First-principles data

crystal, case, theory, remark, electronic polarizability per area α⊥/ε_0 (from the slope of the potential step versus applied field) [Å]
CuInP2S6-type monolayer of CuGaP2S6 in its polar form, "upward-polarized state, vertical D/ε0 field applied, sign positive up, ionic positions fixed", HSE06 on r²SCAN+rVV10 geometries, not checked against measurements, 4.99